Computed values

Q: What does r2SCAN on HSE06 geometries give for a vacancy–S defect pair (VAl–SN) in wurtzite aluminum nitride [P6₃mc] (charge +1, spin 3/2, about Cs symmetry, nucleus: S with 3 Al at 2.26 to 2.30 Å, part of the defect, 2.93 Å from the atom with the most spin) (remark: the ground state is unsure)?
A: The e²Qq/h of ³³S is -4.38 MHz and the site spin magnetisation (Voronoi-cell integration) is 0.168 electrons.

Task: estimate the DFT-HSE06 result for a Sn–S defect pair (SnSi–SO) in alpha-quartz silicon dioxide [P3₂21] (charge -1, spin 1/2, about C1 symmetry, nucleus: S with 1 Si at 2.04 Å and 1 Sn at 2.49 Å, part of the defect, 2.49 Å from the atom with the most spin).
Answer: e²Qq/h of ³³S 20.3 MHz, η_EFG 0.15, site spin magnetisation (Voronoi-cell integration) 0.282 electrons, s-projected spin magnetization within the atom's PAW sphere 0.012 electrons, N_p↑ − N_p↓ in the atom's PAW sphere 0.186 electrons and d-orbital spin population in the atom's PAW sphere 0.002 electrons